Simulation summary

Task: estimate the LAK result for Nb4S7Te in P3m1 (remark: doubtful: it includes the strain energy of another functional's geometry).
Answer: ΔE_mix vs. P-3m1 NbTe2 and P-3m1 NbS2 6.457 meV atom⁻¹

Task: estimate the HSE06+D3(BJ) result for NbSTe in P2/m (remark: doubtful: it includes the strain energy of another functional's geometry).
Answer: ΔE_mix vs. P-3m1 NbTe2 and P-3m1 NbS2 -14.10 meV atom⁻¹